With rev-vdW-DF2, we obtain for InBN2 in P-6m2 a volume of 15.2 Å³/atom.